First-principles data

1. Sc2Se3 (scandium sesquiselenide) (No. 70), (010) surface, terminated by Sc2Se3 over Sc2Se3, from the bulk band edges: r²SCAN CBM depth below vacuum 4.5 eV
2. monoclinic zirconium(IV) oxide (No. 14), chlorine–lanthanum complex (Cl_O–La_Zr): HSE association energy (Fermi energy at mid-gap, energy cost of separating the pair) 0.66 eV, association energy (Fermi energy at the conduction band edge, energy cost of separating the pair) 0.50 eV, association energy (neutral pair from neutral constituents, energy cost of separating the pair) 4.78 eV